Calculated properties

sapphire (Al2O3), Pt_{i} diffusion, path: the lowest for long-range travel, charge +2 by DFT (r2SCAN) (remark: a change of spin could lower the barrier; a rival form or path lies close; not checked against measurements) → pressure derivative of the migration barrier, dE_m/dP 6.4 Å3